First-principles data

| compound | space group | theory | result |
|---|---|---|---|
| Hf2N | Pnnm | WC | volume 15.1 Å³ per atom |
| tetragonal Nb5Ni | P4/mmm | PET-OMat-S (machine-learned potential) | energy of formation -0.02 eV per atom |